DFT results

## orthorhombic PbSn3Te2Se2 (Cmmm, orthorhombic)
hybrid DFT (HSE06) results
remark: doubtful: it includes the strain energy of another functional's geometry
energy of mixing from PbSn3Te4 and PbSn3Se4 in the Cmmm structure: 41.38 meV/atom

## orthorhombic PbSn3TeSe3 (Amm2, orthorhombic)
Hartree-Fock results
remark: doubtful: it includes the strain energy of another functional's geometry
energy of mixing from PbSn3Te4 and PbSn3Se4 in the Cmmm structure: -32.93 meV/atom